Calculated properties

the reaction Mo(CH2CHCH2)Cp(CO)2* → Mo(CH2CHCH2)Cp(CO)* + CO* on Mo(110) precovered with 1.1 (Cp) per nm², 1.75 nm² cell; rev-vdW-DF2 (remark: this method missed its lab check on clean surfaces' barriers); energy of the activated complex relative to the reactant in the gas phase -4.82 eV; ΔE_a,app (covered − clean), with gas-phase reference states -0.02 eV
surface reaction O₂(ads) → 2 O(ads) on Ir(111) with 1.2 preadsorbed EtCp ligands per nm², periodic surface cell of 1.61 square nanometres; r²SCAN+rVV10//rev-vdW-DF2 (remark: the same calculation in rev-vdW-DF2 missed its lab check on clean surfaces' barriers; any barrier to entering the layer is left out); energy of the activated complex relative to the reactant in the gas phase -1.32 eV
reaction Ru(C6H6)(chd)* → Ru(cyclo[CCHCHCHCHCH])(chd)* + H* on Ru(0001) precovered with 5.0 O per nm², 1.59 nm² cell, chd: 1,3-cyclohexadiene; r²SCAN+rVV10//rev-vdW-DF2 (remark: the same calculation in rev-vdW-DF2 missed its lab check on clean surfaces' barriers; any barrier to entering the layer is left out); energy of the activated complex relative to the reactant in the gas phase -1.37 eV